DFT-r2SCAN run on trigonal Nb₃TiC₂ (P3m1) finished: density of electronic states g(E) within roughly 0.2 eV on either side of the Fermi level = 0.643 states/eV per atom, isotropically averaged Drude plasma energy = 3.091 eV, bare in-plane plasma frequency ω_p,ab = 3.120 eV, ω_p ∥ c = 3.034 eV, ρ × λ (directional average) = 14.72 10⁻¹⁶ Ω m², ρλ perpendicular to the c-axis = 14.54 10⁻¹⁶ Ω m²
HISS run on orthorhombic MoTi₃ (Immm), on the lattice of V3Mo finished: density of electronic states g(E) within roughly 0.2 eV on either side of the Fermi level = 0.901 states/eV per atom, average Fermi velocity = 3.936 10⁵ m/s
HSEsol run on tetragonal Cr₂Ta₃ (I4/mmm), on the lattice of Ta3Mo2 finished: density of electronic states g(E) within roughly 0.2 eV on either side of the Fermi level = 0.938 states/eV per atom
LAK run on orthorhombic LiSr₂Si (Amm2), on the lattice of Sr2CuSi finished: density of electronic states g(E) within roughly 0.2 eV on either side of the Fermi level = 0.680 states/eV per atom, average Fermi velocity = 2.693 10⁵ m/s
DFT (LDA) run on monoclinic CdNbI₄ (C2/m) finished: density of electronic states g(E) within roughly 0.2 eV on either side of the Fermi level = 0.678 states/eV per atom
DFT (LDA) run on hexagonal PdTe, +2.4% biaxial strain in the (10-10) plane finished: density of electronic states g(E) within roughly 0.2 eV on either side of the Fermi level = 0.501 states/eV per atom, average Fermi velocity = 5.778 10⁵ m/s, E(ε) − E(0) = 8.852 meV atom⁻¹, half-trace of the in-plane stress tensor (compression negative) = 2.755 GPa
DFT (LDA) run on orthorhombic RuIrW₂ (Cmmm) finished: density of electronic states g(E) within roughly 0.2 eV on either side of the Fermi level = 0.770 states/eV per atom
AM05+SOC run on cubic AuPt₆As (Fm3̄m), on the lattice of Pt6AuSb finished: density of electronic states g(E) within roughly 0.2 eV on either side of the Fermi level = 0.945 states/eV per atom
optPBE-vdW run on trigonal CoFe₂ (P3̄m1) finished: density of electronic states g(E) within roughly 0.2 eV on either side of the Fermi level = 0.429 states/eV per atom, spin polarization near the Fermi level = -27.01 %, maximum atom-resolved spin moment = 2.679 μB
DFT-HSE06 run on tetragonal AlCuCo (I4mm), -2.4% uniaxial strain along [110] finished: density of electronic states g(E) within roughly 0.2 eV on either side of the Fermi level = 0.291 states/eV per atom, average Fermi velocity = 6.856 10⁵ m/s
SOGGA run on MnGa (P213), at 15 GPa finished: density of electronic states g(E) within roughly 0.2 eV on either side of the Fermi level = 0.796 states/eV per atom, spin polarization near the Fermi level = -13.64 %, maximum atom-resolved spin moment = 1.666 μB
DFT-PBEsol run on orthorhombic GaZnAgTi (Pmmm) finished: density of electronic states g(E) within roughly 0.2 eV on either side of the Fermi level = 0.631 states/eV per atom, average Fermi velocity = 4.015 10⁵ m/s, G_Hill = 43.63 GPa, Young's modulus (Voigt–Reuss–Hill average) = 116.7 GPa, isotropically averaged Drude plasma energy = 4.490 eV, ρ × λ (directional average) = 11.69 10⁻¹⁶ Ω m²